Computed values

| Crystal | Space group | System | Method | Result | experiment |
|---|---|---|---|---|---|
| Sc₃Se₄ | C2/m | - | r²SCAN | density 4.66 g/cm³; energy above competing phases -11 meV/atom; cohesive energy 5.14 eV/atom; states at Fermi level 0.34 per eV per atom | - |
| Rb₂Au₃Ga₂ | P2₁/c | - | r²SCAN | density 7.32 g/cm³; energy above competing phases 27 meV/atom; cohesive energy 2.81 eV/atom; states at Fermi level 0.38 per eV per atom | - |
| MgCdSi₂As₄ | I4̄ | - | r²SCAN | density 4.32 g/cm³; energy above competing phases -2 meV/atom; cohesive energy 3.26 eV/atom | - |
| CaSn3O4 | P-62c | - | r²SCAN | density 5.55 g/cm³; energy above competing phases 154 meV/atom; cohesive energy 4.66 eV/atom | - |
| ordered ZrGe₀.₂₅Si₁.₇₅ | P1̄ | - | r²SCAN | density 5.18 g/cm³; energy above competing phases 11 meV/atom; cohesive energy 5.59 eV/atom; states at Fermi level 0.21 per eV per atom | - |
| Li2IrIn | F-43m | - | GGA-PBEsol | density 8.81 g/cm³; energy above competing phases 34 meV/atom; states at Fermi level 0.31 per eV per atom | - |
| spinel Y₂CdS₄ | - | - | r²SCAN | density 3.91 g/cm³; energy above competing phases -2 meV/atom; cohesive energy 4.97 eV/atom | density 3.94 g/cm³ (spinel, X-ray density) |
| antiperovskite Sm₃SnN | - | - | r²SCAN | density 8.18 g/cm³; energy above competing phases -13 meV/atom; states at Fermi level 0.55 per eV per atom | - |
| Mg₆Ni | Cmcm | - | r²SCAN | density 2.45 g/cm³; energy above competing phases 22 meV/atom; cohesive energy 2.16 eV/atom; states at Fermi level 0.37 per eV per atom | - |
| Ba₁₆Hf₇WO₃₂ | P4/mmm | - | PBE0 | density 7.41 g/cm³; energy above competing phases 20 meV/atom | - |
| La7Cu16CoO32 | P1 | - | HSE | density 6.47 g/cm³; energy above competing phases 53 meV/atom | - |
| Cs₂O₂ | Immm | spin-unpolarized | r2SCAN+U | density 4.70 g/cm³ | Cs2O2 (Immm): density 4.74 g/cm³ (powder, X-ray density) |
| UTi₄N₄ | I4/m | - | r²SCAN | density 7.68 g/cm³; energy above competing phases 49 meV/atom; cohesive energy 6.50 eV/atom; states at Fermi level 0.39 per eV per atom | - |
| ZrReSi | Pnma | - | r²SCAN | density 10.28 g/cm³; energy above competing phases 135 meV/atom; cohesive energy 6.67 eV/atom; states at Fermi level 0.61 per eV per atom | - |
| defect stannite ZnGa₂Se₄ | I4̄2m | - | r2SCAN+rVV10 | density 5.24 g/cm³; cohesive energy 3.40 eV/atom | ZnGa2Se4 (tetragonal): density 5.215 g/cm³ (calculated from measured lattice constants) |
| Fe2Co2Al7 | I4/mmm | - | r²SCAN | density 5.12 g/cm³; energy above competing phases 11 meV/atom; cohesive energy 4.34 eV/atom; states at Fermi level 0.19 per eV per atom | - |